Calculated properties

orthorhombic CoB in Pnma, no. 62, +1.6% biaxial strain in the (001) plane, other dimensions held / PBEsol / density of states within about 0.2 eV of the Fermi level 0.219 states/eV per atom / energy relative to the unstrained cell 8.493 meV/atom / mean in-plane stress, positive in tension 10.78 GPa
rhombohedral ordered Cd$_{0.5}$Zn$_{0.5}$Te in R3m, no. 160 / HSE06 / calculated smallest direct gap 1.628 eV